Computed values

amorphous InGaZnO4 of low density (4.75 g/cm³), In atom (bonded to 5 O; 3.57 Å from the defect) at interstitial H (charge -1; as H on metal; nearest metals Ga at 1.7 Å, In at 2.0 Å, In at 2.4 Å, In at 3.2 Å and Ga at 3.4 Å) / HSE06 on r2SCAN geometries (remark: such values missed their lab check, which had only other elements; a learned potential made the glass; usually not the lowest form at this charge) / ¹¹⁵In NMR quadrupolar coupling parameter C_Q: 147 MHz
non-crystalline In-Ga oxide of metal composition In:Ga = 1:1, In atom (bonded to 6 O; 3.73 Å from the defect) at an O vacancy holding one H (charge -1; as H on metal; the missing O was bonded to 2 In and 1 Ga; nearest metals In at 1.8 Å, In at 2.1 Å, Ga at 2.1 Å, In at 3.7 Å and Ga at 3.7 Å) / HSE06 on r2SCAN geometries (remark: such values missed their lab check, which had only other elements; a learned potential made the glass; metals trap two of the electrons, and in HSE06 such forms are almost never as stable as charge +1) / ¹¹⁵In NMR quadrupolar coupling parameter C_Q: 268 MHz
amorphous indium gallium zinc oxide with an atomic ratio of In:Ga:Zn = 2:1:2, In atom (bonded to 5 O; 3.98 Å from the defect) at an O vacancy (charge 0; the missing O was bonded to 1 In, 1 Ga and 2 Zn; nearest metals Zn at 1.5 Å, Ga at 1.7 Å, In at 1.9 Å, Zn at 2.6 Å and Zn at 3.6 Å) / r²SCAN (remark: such values missed their lab check, which had only other elements; a learned potential made the glass) / ¹¹⁵In NMR quadrupolar coupling parameter C_Q: 275 MHz / asymmetry η$_{Q}$ of the quadrupole coupling tensor: 0.39
amorphous In-Ga-Zn oxide (In:Ga:Zn = 2:3:1), In atom (bonded to 6 O at 2.08 to 2.28 Å), defect-free, quenched sample 2 / r²SCAN (remark: such values missed their lab check, which had only other elements; a learned potential made the glass) / ¹¹⁵In NMR quadrupolar coupling parameter C_Q: 190 MHz / asymmetry η$_{Q}$ of the quadrupole coupling tensor: 0.32
amorphous-phase In$_{2}$O$_{3}$, In atom (bonded to 6 O; 2.35 Å from the defect) at an O vacancy (charge +2; the missing O was bonded to 4 In; nearest metals In at 2.0 Å, In at 2.4 Å, In at 2.5 Å, In at 2.7 Å and In at 3.2 Å) / HSE06 on r2SCAN geometries (remark: such values missed their lab check, which had only other elements; a learned potential made the glass; includes a lasting rearrangement of the glass) / ¹¹⁵In NMR quadrupolar coupling parameter C_Q: 306 MHz
amorphous indium gallium zinc oxide with an atomic ratio of In:Ga:Zn = 4:2:3, In atom (bonded to 6 O at 2.12 to 2.23 Å), pristine, quenched model 5 / r²SCAN (remark: such values missed their lab check, which had only other elements; a learned potential made the glass) / ¹¹⁵In NMR quadrupolar coupling parameter C_Q: -114 MHz / asymmetry η$_{Q}$ of the quadrupole coupling tensor: 0.20
amorphous In-Ga-Zn oxide (In:Ga:Zn = 1:4:1), In atom (bonded to 5 O; 4.00 Å from the defect) at an O vacancy (charge 0; the missing O was bonded to 3 Ga; nearest metals Ga at 1.4 Å, Ga at 1.6 Å, Ga at 2.1 Å, Ga at 2.8 Å and Ga at 3.4 Å) / r²SCAN (remark: such values missed their lab check, which had only other elements; a learned potential made the glass) / ¹¹⁵In NMR quadrupolar coupling parameter C_Q: -276 MHz / asymmetry η$_{Q}$ of the quadrupole coupling tensor: 0.70
amorphous indium gallium zinc oxide with an atomic ratio of In:Ga:Zn = 3:1:1, In atom (bonded to 6 O; to 5 O without the defect; 3.67 Å from the defect) at interstitial H (charge -1; as H on metal; nearest metals In at 1.8 Å, Ga at 1.9 Å, In at 2.8 Å, In at 3.0 Å and In at 3.2 Å) / r²SCAN (remark: such values missed their lab check, which had only other elements; a learned potential made the glass; usually not the lowest form at this charge) / ¹¹⁵In NMR quadrupolar coupling parameter C_Q: -217 MHz / asymmetry η$_{Q}$ of the quadrupole coupling tensor: 0.56
non-crystalline In-Ga oxide of metal composition In:Ga = 3:1, In atom (bonded to 5 O and 1 H; to 6 O without the defect; 2.03 Å from the defect) at an O vacancy holding two H (charge 0; as two H on metals; the missing O was bonded to 3 In; nearest metals In at 1.9 Å, In at 2.1 Å, In at 2.1 Å, In at 3.7 Å and In at 3.7 Å) / r²SCAN (remark: such values missed their lab check, which had only other elements; a learned potential made the glass) / ¹¹⁵In NMR quadrupolar coupling parameter C_Q: -134 MHz / asymmetry η$_{Q}$ of the quadrupole coupling tensor: 0.87
amorphous indium gallium zinc oxide with an atomic ratio of In:Ga:Zn = 10:1:1, In atom (bonded to 6 O; 3.39 Å from the defect) at an O vacancy holding one H (charge +1; as H on metal; the missing O was bonded to 2 In, 1 Ga and 1 Zn; nearest metals In at 2.1 Å, Zn at 2.2 Å, In at 2.2 Å, Ga at 2.4 Å and In at 3.6 Å) / r²SCAN (remark: such values missed their lab check, which had only other elements; a learned potential made the glass; the sign means little, as η is near 1) / ¹¹⁵In NMR quadrupolar coupling parameter C_Q: -137 MHz / asymmetry η$_{Q}$ of the quadrupole coupling tensor: 0.94
amorphous indium gallium zinc oxide with an atomic ratio of In:Ga:Zn = 4:1:1, In atom (bonded to 5 O at 2.09 to 2.24 Å), pristine, quenched model 4 / r2SCAN with semicore states (remark: such values missed their lab check, which had only other elements; a learned potential made the glass) / ¹¹⁵In NMR quadrupolar coupling parameter C_Q: 209 MHz
non-crystalline In-Ga oxide of metal composition In:Ga = 1:2, In atom (bonded to 5 O; 3.67 Å from the defect) at an O vacancy (charge 0; the missing O was bonded to 2 In and 2 Ga; nearest metals Ga at 1.8 Å, In at 1.8 Å, Ga at 2.2 Å, In at 2.8 Å and Ga at 3.5 Å) / r²SCAN (remark: such values missed their lab check, which had only other elements; a learned potential made the glass; includes a lasting rearrangement of the glass) / ¹¹⁵In NMR quadrupolar coupling parameter C_Q: 352 MHz / asymmetry η$_{Q}$ of the quadrupole coupling tensor: 0.45
amorphous In-Ga-Zn oxide (In:Ga:Zn = 1:1:2), In atom (bonded to 6 O; 3.87 Å from the defect) at interstitial H (charge -1; as H on metal; nearest metals Zn at 1.7 Å, In at 1.9 Å, Zn at 3.2 Å, Ga at 3.3 Å and Ga at 3.3 Å) / HSE06 on r2SCAN geometries (remark: such values missed their lab check, which had only other elements; a learned potential made the glass; usually not the lowest form at this charge) / ¹¹⁵In NMR quadrupolar coupling parameter C_Q: 353 MHz
amorphous indium gallium zinc oxide with an atomic ratio of In:Ga:Zn = 3:2:1, In atom (bonded to 5 O; 2.47 Å from the defect) at interstitial H (charge +1; as a hydroxyl; nearest metals In at 2.5 Å, In at 2.7 Å, In at 2.7 Å, In at 2.9 Å and Ga at 2.9 Å) / HSE06 on r2SCAN geometries (remark: such values missed their lab check, which had only other elements; a learned potential made the glass) / ¹¹⁵In NMR quadrupolar coupling parameter C_Q: -330 MHz
amorphous indium gallium zinc oxide with an atomic ratio of In:Ga:Zn = 2:1:3, In atom (bonded to 5 O; 3.24 Å from the defect) at an O vacancy holding one H (charge -1; as H on metal; the missing O was bonded to 2 In and 2 Zn; nearest metals Zn at 1.9 Å, In at 1.9 Å, Zn at 2.3 Å, In at 2.6 Å and Zn at 3.7 Å) / LAK on r2SCAN geometries (remark: such values missed their lab check, which had only other elements; a learned potential made the glass; it may ionize in a larger cell; metals trap two of the electrons, and in HSE06 such forms are almost never as stable as charge +1) / ¹¹⁵In NMR quadrupolar coupling parameter C_Q: -284 MHz
non-crystalline In-Zn oxide of metal composition In:Zn = 1:2, In atom (bonded to 6 O; 3.63 Å from the defect) at interstitial H (charge -1; as H on metal; nearest metals Zn at 1.7 Å, Zn at 1.7 Å, Zn at 1.8 Å, Zn at 2.8 Å and In at 3.2 Å) / r²SCAN (remark: such values missed their lab check, which had only other elements; a learned potential made the glass; it may ionize in a larger cell; usually not the lowest form at this charge) / ¹¹⁵In NMR quadrupolar coupling parameter C_Q: 304 MHz / asymmetry η$_{Q}$ of the quadrupole coupling tensor: 0.33